Measurements on LaCuO2 (delafossite, rhombohedral, R-3m) find a bulk modulus of 154 GPa (powder, high-pressure XRD). At the PBEsol, Reuss's bound at 300 K level, LaCuO2 (space group P63/mmc) shows a PBEsol-calculated K_Reuss at 300 K of 106.8 GPa.